Simulation summary

According to TASK, Ba2TlNbO6 (space group R-3) (+0.8% uniaxial strain along [0001]) (remark: doubtful) has a hole effective mass (harmonic mean over directions) of 0.695 m0.

At the r2SCAN+D3(BJ) level, C3Se8 (space group P-1) shows a hole effective mass (harmonic mean over directions) of 1.036 m0.

According to r2SCAN+rVV10, HfPtS4 (space group P1) (at 6 GPa) has a hole effective mass (harmonic mean over directions) of 0.613 m0.

At the BEEF-vdW level, carbon dioxide-III (at 4 GPa) shows a hole effective mass (harmonic mean over directions) of 2.675 m0.